When a near-interface Si dangling-bond defect backed by one Si and two O in SiO2 on Si(110) (1.4 Å into the amorphous SiO2 from interface 1, total charge 0, reaction: Si-H + HF → Si-F + H2) is calculated with r²SCAN (remark: one path at one site in one model; the products have a lower arrangement; only H's modes are counted; not checked against measurements), the change in forward barrier height due to zero-point energy, for hydrogen is -0.136 eV, the zero-point vibrational energy (ZPVE) correction to the forward barrier height, deuterium case is -0.097 eV, the ΔE_ZPE,rev (H) is -0.027 eV, the zero-point energy correction to the reverse barrier for deuterium is -0.019 eV, the change in reaction energy due to zero-point energy, for hydrogen is -0.110 eV and the ZPE(final state) − ZPE(initial state), D isotope is -0.078 eV.
When oxygen vacancy near the a-HfO2/a-In3GaZn2O8 interface (2.8 Å into the amorphous In3GaZn2O8 from interface 2, total charge +1, reaction: H in the O vacancy → the vacancy + H on a nearby anion) is calculated with r²SCAN (remark: one path at one site in one model; the reactants have a lower arrangement; the products have a lower arrangement; only H's modes are counted; not checked against measurements), the change in forward barrier height due to zero-point energy, for hydrogen is -0.055 eV, the zero-point vibrational energy (ZPVE) correction to the forward barrier height, deuterium case is -0.039 eV, the ΔE_ZPE,rev (H) is -0.201 eV, the zero-point energy correction to the reverse barrier for deuterium is -0.143 eV, the change in reaction energy due to zero-point energy, for hydrogen is 0.147 eV and the ZPE(final state) − ZPE(initial state), D isotope is 0.104 eV.
We ran r²SCAN on a Si dangling bond (backed by two Si and one O) near the interface of HfO2 on Si(001) (0.4 Å into the Si from interface 1, the upper (001) face of Si against HfO2, total charge 0, reaction: Si-H → bare Si + H on a nearby anion) (remark: one path at one site in one model; the products have a lower arrangement; only H's modes are counted; the same calculation in HSE06 missed its lab check) and found that its change in forward barrier height due to zero-point energy, for hydrogen is -0.082 eV, its zero-point vibrational energy (ZPVE) correction to the forward barrier height, deuterium case is -0.058 eV, its ΔE_ZPE,rev (H) is -0.138 eV, its zero-point energy correction to the reverse barrier for deuterium is -0.098 eV, its change in reaction energy due to zero-point energy, for hydrogen is 0.056 eV and its ZPE(final state) − ZPE(initial state), D isotope is 0.040 eV.
When a C dangling bond back-bonded to three Si atoms near the interface of SiO2 on the polar (0001) and (000-1) faces of 4H-SiC (0.8 Å into the 4H-SiC from interface 2, the C face, (000-1), of 4H-SiC against SiO2, total charge 0, reaction: C• + H2 → C-H + H) is calculated with r²SCAN (remark: one path at one site in one model; the products have a lower arrangement; only H's modes are counted; the same calculation in HSE06 missed its lab check), the change in forward barrier height due to zero-point energy, for hydrogen is -0.125 eV, the zero-point vibrational energy (ZPVE) correction to the forward barrier height, deuterium case is -0.088 eV, the ΔE_ZPE,rev (H) is -0.081 eV, the zero-point energy correction to the reverse barrier for deuterium is -0.058 eV, the change in reaction energy due to zero-point energy, for hydrogen is -0.044 eV and the ZPE(final state) − ZPE(initial state), D isotope is -0.031 eV.
We ran r²SCAN on a near-interface As dangling bond back-bonded to one Al, one Ga and one In in Al2O3/As-terminated In0.5Ga0.5As(001) (1.0 Å into the In0.5Ga0.5As from interface 2, the lower As-terminated (001) face of In0.5Ga0.5As against Al2O3, total charge 0, reaction: As• + NH3 → As-NH2 + H) (remark: one path at one site in one model; the bonds that change differ from those named; the released atom ends up bonded, not free; only H's modes are counted; not checked against measurements) and found that its change in forward barrier height due to zero-point energy, for hydrogen is -0.211 eV, its zero-point vibrational energy (ZPVE) correction to the forward barrier height, deuterium case is -0.150 eV, its ΔE_ZPE,rev (H) is -0.081 eV, its zero-point energy correction to the reverse barrier for deuterium is -0.057 eV, its change in reaction energy due to zero-point energy, for hydrogen is -0.131 eV and its ZPE(final state) − ZPE(initial state), D isotope is -0.093 eV.
We ran r²SCAN on a regular Si-N bond near the interface of Si3N4 on Si(001) (0.5 Å into the Si from interface 1, total charge 0, reaction: Si-N + H2O → Si-OH + H-N) (remark: one path at one site in one model; the start is hardly a minimum; only H's modes are counted, with one too many at the saddle; not checked against measurements) and found that its change in forward barrier height due to zero-point energy, for hydrogen is 0.000 eV, its zero-point vibrational energy (ZPVE) correction to the forward barrier height, deuterium case is 0.000 eV, its ΔE_ZPE,rev (H) is 0.023 eV, its zero-point energy correction to the reverse barrier for deuterium is 0.016 eV, its change in reaction energy due to zero-point energy, for hydrogen is -0.023 eV and its ZPE(final state) − ZPE(initial state), D isotope is -0.016 eV.
When a Si dangling bond (backed by three C) near the interface of Al2O3 on 4H-SiC(0001) (0.8 Å into the 4H-SiC from interface 1, the Si face, (0001), of 4H-SiC against Al2O3, total charge 0, reaction: Si-H → bare Si + H in a nearby bond) is calculated with r²SCAN (remark: one path at one site in one model; the bonds that change differ from those named; only H's modes are counted, with one too many at the saddle; the same calculation in HSE06 missed its lab check), the change in forward barrier height due to zero-point energy, for hydrogen is 0.048 eV, the zero-point vibrational energy (ZPVE) correction to the forward barrier height, deuterium case is 0.034 eV, the ΔE_ZPE,rev (H) is 0.001 eV, the zero-point energy correction to the reverse barrier for deuterium is 0.001 eV, the change in reaction energy due to zero-point energy, for hydrogen is 0.046 eV and the ZPE(final state) − ZPE(initial state), D isotope is 0.033 eV.
We ran r²SCAN on oxygen vacancy near the a-HfO2/a-Al2O3 interface (5.0 Å into the amorphous Al2O3 from interface 1, total charge 0, reaction: the O vacancy + H2 → 2 H on its cations) (remark: one path at one site in one model; may include a change elsewhere in the stack; only H's modes are counted, with one too many at the saddle; not checked against measurements) and found that its change in forward barrier height due to zero-point energy, for hydrogen is -0.077 eV, its zero-point vibrational energy (ZPVE) correction to the forward barrier height, deuterium case is -0.054 eV, its ΔE_ZPE,rev (H) is -0.167 eV, its zero-point energy correction to the reverse barrier for deuterium is -0.118 eV, its change in reaction energy due to zero-point energy, for hydrogen is 0.091 eV and its ZPE(final state) − ZPE(initial state), D isotope is 0.064 eV.
We ran r²SCAN on an O vacancy near the interface of amorphous HfO2 on amorphous InGaZn4O7 (2.0 Å into the amorphous InGaZn4O7 from interface 2, total charge +1, reaction: H in the O vacancy → the vacancy + H on a nearby anion) (remark: one path at one site in one model; may include a change elsewhere in the stack; only H's modes are counted; not checked against measurements) and found that its change in forward barrier height due to zero-point energy, for hydrogen is -0.073 eV, its zero-point vibrational energy (ZPVE) correction to the forward barrier height, deuterium case is -0.052 eV, its ΔE_ZPE,rev (H) is -0.178 eV, its zero-point energy correction to the reverse barrier for deuterium is -0.126 eV, its change in reaction energy due to zero-point energy, for hydrogen is 0.105 eV and its ZPE(final state) − ZPE(initial state), D isotope is 0.074 eV.
We ran r²SCAN on a Ge dangling bond backed by two Si and one Ge near the interface of SiO2 on relaxed Si0.25Ge0.75(001) (0.9 Å into the Si0.25Ge0.75 from interface 1, total charge +1, reaction: Ge-H + H in a bond of the channel → bare Ge + H2) (remark: one path at one site in one model; only H's modes are counted; the same calculation in HSE06 missed its lab check) and found that its change in forward barrier height due to zero-point energy, for hydrogen is -0.128 eV, its zero-point vibrational energy (ZPVE) correction to the forward barrier height, deuterium case is -0.090 eV, its ΔE_ZPE,rev (H) is -0.084 eV, its zero-point energy correction to the reverse barrier for deuterium is -0.060 eV, its change in reaction energy due to zero-point energy, for hydrogen is -0.044 eV and its ZPE(final state) − ZPE(initial state), D isotope is -0.031 eV.
We ran r²SCAN on a Ge dangling bond (backed by two Ge and one O) near the interface of GeO2 on Ge(001) (0.9 Å into the Ge from interface 1, total charge +1, reaction: Ge-H + H on an anion → bare Ge + H2) (remark: one path at one site in one model; the reactants have a lower arrangement; only H's modes are counted; not checked against measurements) and found that its change in forward barrier height due to zero-point energy, for hydrogen is -0.127 eV, its zero-point vibrational energy (ZPVE) correction to the forward barrier height, deuterium case is -0.090 eV, its ΔE_ZPE,rev (H) is -0.006 eV, its zero-point energy correction to the reverse barrier for deuterium is -0.004 eV, its change in reaction energy due to zero-point energy, for hydrogen is -0.121 eV and its ZPE(final state) − ZPE(initial state), D isotope is -0.086 eV.
When an O vacancy near the interface of Al2O3 on Al0.25Ga0.75N(0001) (0.8 Å into the amorphous Al2O3 from interface 1, the Ga face, (0001), of Al0.25Ga0.75N against Al2O3, total charge +2, reaction: H in the O vacancy + H on a nearby anion → the vacancy + H2) is calculated with r²SCAN (remark: one path at one site in one model; only H's modes are counted; not checked against measurements), the change in forward barrier height due to zero-point energy, for hydrogen is -0.128 eV, the zero-point vibrational energy (ZPVE) correction to the forward barrier height, deuterium case is -0.090 eV, the ΔE_ZPE,rev (H) is -0.041 eV, the zero-point energy correction to the reverse barrier for deuterium is -0.029 eV, the change in reaction energy due to zero-point energy, for hydrogen is -0.087 eV and the ZPE(final state) − ZPE(initial state), D isotope is -0.062 eV.
When host-network oxygen near the interface of a-InGaZnO4 covered by a-Al2O3 (2.5 Å into the amorphous InGaZnO4 from interface 2, total charge +1, reaction: O-H → H on another O, sought towards the channel's middle) is calculated with r²SCAN (remark: one path at one site in one model; only H's modes are counted; not checked against measurements), the change in forward barrier height due to zero-point energy, for hydrogen is -0.138 eV, the zero-point vibrational energy (ZPVE) correction to the forward barrier height, deuterium case is -0.098 eV, the ΔE_ZPE,rev (H) is -0.144 eV, the zero-point energy correction to the reverse barrier for deuterium is -0.102 eV, the change in reaction energy due to zero-point energy, for hydrogen is 0.006 eV and the ZPE(final state) − ZPE(initial state), D isotope is 0.004 eV.
When V_O near the a-Al2O3/bixbyite-In2O3(001) interface (4.8 Å into the bixbyite In2O3 from interface 2, total charge +1, reaction: H in the O vacancy → the vacancy + H on a nearby anion) is calculated with r²SCAN (remark: one path at one site in one model; only H's modes are counted; not checked against measurements), the change in forward barrier height due to zero-point energy, for hydrogen is -0.028 eV, the zero-point vibrational energy (ZPVE) correction to the forward barrier height, deuterium case is -0.020 eV, the ΔE_ZPE,rev (H) is -0.161 eV, the zero-point energy correction to the reverse barrier for deuterium is -0.114 eV, the change in reaction energy due to zero-point energy, for hydrogen is 0.133 eV and the ZPE(final state) − ZPE(initial state), D isotope is 0.094 eV.
When a regular Al-O bond near the interface of Al2O3 on GaN(0001) (1.6 Å into the amorphous Al2O3 from interface 1, the Ga face, (0001), of GaN against Al2O3, total charge 0, reaction: among the atoms of Al-O + H2, a step that breaks Ga-O, O-Al and H-H and forms Ga-H and O-H) is calculated with r²SCAN (remark: one path at one site in one model; a more direct path may be much lower; only H's modes are counted; not checked against measurements), the change in forward barrier height due to zero-point energy, for hydrogen is -0.046 eV, the zero-point vibrational energy (ZPVE) correction to the forward barrier height, deuterium case is -0.033 eV, the ΔE_ZPE,rev (H) is -0.074 eV, the zero-point energy correction to the reverse barrier for deuterium is -0.053 eV, the change in reaction energy due to zero-point energy, for hydrogen is 0.028 eV and the ZPE(final state) − ZPE(initial state), D isotope is 0.020 eV.
When host-network oxygen near the interface of a-InGaZnO4 covered by a-SiO2 (model 2) (5.7 Å into the amorphous SiO2 from interface 1, total charge +1, reaction: O-H → H on another O, sought towards the channel's middle) is calculated with r²SCAN (remark: one path at one site in one model; may include a change elsewhere in the stack; only H's modes are counted; not checked against measurements), the change in forward barrier height due to zero-point energy, for hydrogen is -0.117 eV, the zero-point vibrational energy (ZPVE) correction to the forward barrier height, deuterium case is -0.083 eV, the ΔE_ZPE,rev (H) is -0.129 eV, the zero-point energy correction to the reverse barrier for deuterium is -0.091 eV, the change in reaction energy due to zero-point energy, for hydrogen is 0.012 eV and the ZPE(final state) − ZPE(initial state), D isotope is 0.009 eV.
When a Si dangling bond backed by two Si and one Ge near the interface of the HfO2/SiO2 stack on Si0.75Ge0.25(001) strained to Si (0.4 Å into the Si0.75Ge0.25 from interface 1, the upper (001) face of Si0.75Ge0.25 against SiO2, total charge 0, reaction: among the atoms of Si• + HF, a step that breaks Ge-Si, Hf-F and O-H and forms Si-F and Si-H) is calculated with r²SCAN (remark: one path at one site in one model; a more direct path may be much lower; only H's modes are counted; not checked against measurements), the change in forward barrier height due to zero-point energy, for hydrogen is -0.191 eV, the zero-point vibrational energy (ZPVE) correction to the forward barrier height, deuterium case is -0.135 eV, the ΔE_ZPE,rev (H) is -0.093 eV, the zero-point energy correction to the reverse barrier for deuterium is -0.066 eV, the change in reaction energy due to zero-point energy, for hydrogen is -0.097 eV and the ZPE(final state) − ZPE(initial state), D isotope is -0.069 eV.
We ran r²SCAN on an O vacancy in the near-interface region of crystalline monoclinic HfO2(001) on amorphous SiO2 (2.2 Å into the amorphous SiO2 from interface 1, total charge 0, reaction: among the atoms of Si-Si + HF, a step that breaks Hf-F, O-Si, Si-F, Si-O and Si-H and forms Si-H and Si-F) (remark: one path at one site in one model; a more direct path may be much lower; only H's modes are counted, with one too many at the saddle; not checked against measurements) and found that its change in forward barrier height due to zero-point energy, for hydrogen is -0.003 eV, its zero-point vibrational energy (ZPVE) correction to the forward barrier height, deuterium case is -0.002 eV, its ΔE_ZPE,rev (H) is -0.014 eV, its zero-point energy correction to the reverse barrier for deuterium is -0.010 eV, its change in reaction energy due to zero-point energy, for hydrogen is 0.011 eV and its ZPE(final state) − ZPE(initial state), D isotope is 0.008 eV.
When a Si dangling bond (backed by three Si, a model of the Pb1 centre) near the interface of Si(001)/Si4O5N2 system (1.0 Å into the Si from interface 2, total charge 0, reaction: Si-H + H2O → Si-OH + H2) is calculated with r²SCAN (remark: one path at one site in one model; the bonds that change differ from those named; the products have a lower arrangement; only H's modes are counted; not checked against measurements), the change in forward barrier height due to zero-point energy, for hydrogen is -0.157 eV, the zero-point vibrational energy (ZPVE) correction to the forward barrier height, deuterium case is -0.111 eV, the ΔE_ZPE,rev (H) is -0.049 eV, the zero-point energy correction to the reverse barrier for deuterium is -0.035 eV, the change in reaction energy due to zero-point energy, for hydrogen is -0.108 eV and the ZPE(final state) − ZPE(initial state), D isotope is -0.077 eV.
When host-network oxygen near the interface of a-InGa3Zn2O8 covered by a-HfO2 (6.3 Å into the amorphous InGa3Zn2O8 from interface 2, total charge +1, reaction: O-H → H on another O, sought towards the channel's middle) is calculated with r²SCAN (remark: one path at one site in one model; the start is hardly a minimum; the reactants have a lower arrangement; the products have a lower arrangement; only H's modes are counted, with one too many at the saddle; not checked against measurements), the change in forward barrier height due to zero-point energy, for hydrogen is -0.016 eV, the zero-point vibrational energy (ZPVE) correction to the forward barrier height, deuterium case is -0.011 eV, the ΔE_ZPE,rev (H) is -0.027 eV, the zero-point energy correction to the reverse barrier for deuterium is -0.019 eV, the change in reaction energy due to zero-point energy, for hydrogen is 0.011 eV and the ZPE(final state) − ZPE(initial state), D isotope is 0.008 eV.
When a •N≡Ga3 center near the Si3N4 interface with polar GaN surfaces (1.0 Å into the GaN from interface 2, the N face, (000-1), of GaN against Si3N4, total charge 0, reaction: among the atoms of N• + H2, a step that breaks N-Si and forms N-H and Si-N) is calculated with r²SCAN (remark: one path at one site in one model; a more direct path may be much lower; only H's modes are counted; not checked against measurements), the change in forward barrier height due to zero-point energy, for hydrogen is -0.008 eV, the zero-point vibrational energy (ZPVE) correction to the forward barrier height, deuterium case is -0.006 eV, the ΔE_ZPE,rev (H) is -0.217 eV, the zero-point energy correction to the reverse barrier for deuterium is -0.153 eV, the change in reaction energy due to zero-point energy, for hydrogen is 0.209 eV and the ZPE(final state) − ZPE(initial state), D isotope is 0.148 eV.
We ran r²SCAN on a •N≡Si2Ga center near the Si3N4 interface with polar Al0.25Ga0.75N surfaces (1.1 Å into the amorphous Si3N4 from interface 1, the metal face, (0001), of Al0.25Ga0.75N against Si3N4, total charge 0, reaction: N• + H2 → N-H + H) (remark: one path at one site in one model; the released atom ends up bonded, not free; more than one step, with one saddle converged; only H's modes are counted; not checked against measurements) and found that its change in forward barrier height due to zero-point energy, for hydrogen is -0.018 eV, its zero-point vibrational energy (ZPVE) correction to the forward barrier height, deuterium case is -0.012 eV, its ΔE_ZPE,rev (H) is -0.022 eV, its zero-point energy correction to the reverse barrier for deuterium is -0.016 eV, its change in reaction energy due to zero-point energy, for hydrogen is 0.004 eV and its ZPE(final state) − ZPE(initial state), D isotope is 0.003 eV.
We ran r²SCAN on a Si dangling bond (backed by two Si and one Ge, a model of the Pb1 centre) near the interface of Si0.75Ge0.25(001)/SiO2 interface with Si0.75Ge0.25 pseudomorphically strained to Si (1.0 Å into the Si0.75Ge0.25 from interface 1, total charge +1, reaction: Si-H → bare Si + H in a nearby bond) (remark: one path at one site in one model; only H's modes are counted; the same calculation in HSE06 missed its lab check) and found that its change in forward barrier height due to zero-point energy, for hydrogen is -0.067 eV, its zero-point vibrational energy (ZPVE) correction to the forward barrier height, deuterium case is -0.047 eV, its ΔE_ZPE,rev (H) is -0.060 eV, its zero-point energy correction to the reverse barrier for deuterium is -0.042 eV, its change in reaction energy due to zero-point energy, for hydrogen is -0.007 eV and its ZPE(final state) − ZPE(initial state), D isotope is -0.005 eV.
When a dangling O bond (O bonded to only one Hf) near the amorphous HfO2/single-layer WS2 interface (1.4 Å into the amorphous HfO2 from interface 1, total charge 0, reaction: O-H + H′2 → O-H′ + HH′) is calculated with r2SCAN+rVV10 (remark: one path at one site in one model; more than one step, with one saddle converged; only H's modes are counted, with one too many at the saddle; not checked against measurements), the change in forward barrier height due to zero-point energy, for hydrogen is 0.030 eV, the zero-point vibrational energy (ZPVE) correction to the forward barrier height, deuterium case is 0.021 eV, the ΔE_ZPE,rev (H) is 0.036 eV, the zero-point energy correction to the reverse barrier for deuterium is 0.026 eV, the change in reaction energy due to zero-point energy, for hydrogen is -0.006 eV and the ZPE(final state) − ZPE(initial state), D isotope is -0.004 eV.
We ran r²SCAN on missing O atom near the interface of an Al2O3 film on Si(001) (0.2 Å into the amorphous Al2O3 from interface 1, the upper (001) face of Si against Al2O3, total charge 0, reaction: among the atoms of the O vacancy + H2, a step that breaks Si-Si, Al-O, O-Al, O-Al and H-H and forms Si-H, Si-H, Si-H and Al-H) (remark: one path at one site in one model; a more direct path may be much lower; only H's modes are counted; not checked against measurements) and found that its change in forward barrier height due to zero-point energy, for hydrogen is -0.041 eV, its zero-point vibrational energy (ZPVE) correction to the forward barrier height, deuterium case is -0.029 eV, its ΔE_ZPE,rev (H) is -0.092 eV, its zero-point energy correction to the reverse barrier for deuterium is -0.065 eV, its change in reaction energy due to zero-point energy, for hydrogen is 0.051 eV and its ZPE(final state) − ZPE(initial state), D isotope is 0.036 eV.
We ran r²SCAN on a regular O atom near the interface of amorphous Al2O3 on ZnO(11-20) (1.7 Å into the amorphous Al2O3 from interface 1, total charge +1, reaction: O-H → H on another O, sought towards the channel's middle) (remark: one path at one site in one model; only H's modes are counted; not checked against measurements) and found that its change in forward barrier height due to zero-point energy, for hydrogen is -0.137 eV, its zero-point vibrational energy (ZPVE) correction to the forward barrier height, deuterium case is -0.097 eV, its ΔE_ZPE,rev (H) is -0.131 eV, its zero-point energy correction to the reverse barrier for deuterium is -0.093 eV, its change in reaction energy due to zero-point energy, for hydrogen is -0.006 eV and its ZPE(final state) − ZPE(initial state), D isotope is -0.004 eV.
When host-network oxygen near the interface of a-InGaZnO4 covered by a-HfO2 (2.7 Å into the amorphous InGaZnO4 from interface 1, total charge +1, reaction: O-H → H on another O, sought towards the channel's middle) is calculated with r²SCAN (remark: one path at one site in one model; may include a change elsewhere in the stack; only H's modes are counted, with one too many at the saddle; not checked against measurements), the change in forward barrier height due to zero-point energy, for hydrogen is -0.125 eV, the zero-point vibrational energy (ZPVE) correction to the forward barrier height, deuterium case is -0.088 eV, the ΔE_ZPE,rev (H) is -0.132 eV, the zero-point energy correction to the reverse barrier for deuterium is -0.093 eV, the change in reaction energy due to zero-point energy, for hydrogen is 0.007 eV and the ZPE(final state) − ZPE(initial state), D isotope is 0.005 eV.
When trivalent Si center back-bonded to two Si atoms and one O atom near the interface of Si(001)/SiO2/HfO2 (0.6 Å into the Si from interface 1, the upper (001) face of Si against SiO2, total charge +1, reaction: Si-H + H on an anion → bare Si + H2) is calculated with r²SCAN (remark: one path at one site in one model; only H's modes are counted; the same calculation in HSE06 missed its lab check), the change in forward barrier height due to zero-point energy, for hydrogen is -0.108 eV, the zero-point vibrational energy (ZPVE) correction to the forward barrier height, deuterium case is -0.077 eV, the ΔE_ZPE,rev (H) is 0.056 eV, the zero-point energy correction to the reverse barrier for deuterium is 0.039 eV, the change in reaction energy due to zero-point energy, for hydrogen is -0.164 eV and the ZPE(final state) − ZPE(initial state), D isotope is -0.116 eV.
We ran r²SCAN on intact In–O bond near the amorphous Al2O3/amorphous InGaZn4O7 interface (2.0 Å into the amorphous InGaZn4O7 from interface 2, total charge 0, reaction: In-O + H2O → In-OH + H-O) (remark: one path at one site in one model; more than one step, with one saddle converged; only H's modes are counted, with one too many at the saddle; not checked against measurements) and found that its change in forward barrier height due to zero-point energy, for hydrogen is -0.009 eV, its zero-point vibrational energy (ZPVE) correction to the forward barrier height, deuterium case is -0.006 eV, its ΔE_ZPE,rev (H) is -0.019 eV, its zero-point energy correction to the reverse barrier for deuterium is -0.013 eV, its change in reaction energy due to zero-point energy, for hydrogen is 0.010 eV and its ZPE(final state) − ZPE(initial state), D isotope is 0.007 eV.
When an N DB with three Ga back bonds near the SiO2/(1-100) GaN interface (0.7 Å into the GaN from interface 2, total charge 0, reaction: N• + H2 → N-H + H) is calculated with r²SCAN (remark: one path at one site in one model; only H's modes are counted; not checked against measurements), the change in forward barrier height due to zero-point energy, for hydrogen is -0.020 eV, the zero-point vibrational energy (ZPVE) correction to the forward barrier height, deuterium case is -0.014 eV, the ΔE_ZPE,rev (H) is -0.048 eV, the zero-point energy correction to the reverse barrier for deuterium is -0.034 eV, the change in reaction energy due to zero-point energy, for hydrogen is 0.028 eV and the ZPE(final state) − ZPE(initial state), D isotope is 0.020 eV.
When the near-interface arsenic dangling bond (backed by two gallium atoms and one aluminum atom) in a stack of Al2O3 on arsenic-terminated GaAs(001) (1.0 Å into the GaAs from interface 2, the lower As-terminated (001) face of GaAs against Al2O3, total charge +1, reaction: As-H + H on an anion → bare As + H2) is calculated with r²SCAN (remark: one path at one site in one model; the bonds that change differ from those named; an end point may not be fully relaxed; more than one step, with one saddle converged; the path dips below its start; the reactants have a lower arrangement; a lower spin state wasn't relaxed; only H's modes are counted, with one too many at the saddle; not checked against measurements), the change in forward barrier height due to zero-point energy, for hydrogen is -0.120 eV, the zero-point vibrational energy (ZPVE) correction to the forward barrier height, deuterium case is -0.085 eV, the ΔE_ZPE,rev (H) is -0.038 eV, the zero-point energy correction to the reverse barrier for deuterium is -0.027 eV, the change in reaction energy due to zero-point energy, for hydrogen is -0.082 eV and the ZPE(final state) − ZPE(initial state), D isotope is -0.058 eV.
When Ge_2O≡Ge dangling bond near the Ge(001)/Al2O3 interface (0.3 Å into the Ge from interface 2, the lower (001) face of Ge against Al2O3, total charge 0, reaction: Ge-H → bare Ge + H in a nearby bond) is calculated with r²SCAN (remark: one path at one site in one model; only H's modes are counted; not checked against measurements), the change in forward barrier height due to zero-point energy, for hydrogen is -0.078 eV, the zero-point vibrational energy (ZPVE) correction to the forward barrier height, deuterium case is -0.055 eV, the ΔE_ZPE,rev (H) is -0.054 eV, the zero-point energy correction to the reverse barrier for deuterium is -0.038 eV, the change in reaction energy due to zero-point energy, for hydrogen is -0.024 eV and the ZPE(final state) − ZPE(initial state), D isotope is -0.017 eV.